Computed values

amorphous SiO2 surface with an OH density of 4.1 nm⁻², reaction O-H* + Ru(tmm)(CO)3 → O-Ru(CO)3(tmm·H)* (Ru(tmm)(CO)3 = tricarbonyl(trimethylenemethane)ruthenium) at a full inhibitor layer of butyl(dimethylamino)dimethylsilane (bound by SiMe2(nBu)(NMe2) + H* → SiC6H15* + C2H7N; 2.1 per nm²), less one molecule per cell,, 1.45 nm² cell
functional: rev-vdW-DF2//r2SCAN+rVV10
remark: not checked against measurements; from a constrained structure, not a true saddle; one patch of a glass that a learned potential made; the slab has a lower form
transition-state energy relative to the separated reactants: 0.71 eV
activation energy from the adsorbed state: 1.28 eV
change in transition-state energy due to the inhibitor (inhibited − uninhibited, most favorable site on each): 0.47 eV

amorphous Si3N4 surface with 4.3 NH2 nm⁻² and 4.3 NH nm⁻², reaction Ru(dmbd)(CO)3 → Ru(dmbd)(CO)2* + CO (Ru(dmbd)(CO)3 = tricarbonyl(2,3-dimethylbutadiene)ruthenium) at a full inhibitor layer of acetic acid (bound by AcOH + NH2* → C2H3O2* + NH3; 4.3 per nm²), less one molecule per cell,, 1.16 nm² cell
functional: rev-vdW-DF2//r2SCAN+rVV10
remark: not checked against measurements; an unconfirmed saddle; its edge-sharing tetrahedra may be unusually reactive; one patch of a glass that a learned potential made; the slab has a lower form
transition-state energy relative to the separated reactants: 1.42 eV
activation energy from the adsorbed state: 2.10 eV
change in transition-state energy due to the inhibitor (inhibited − uninhibited, most favorable site on each): 0.38 eV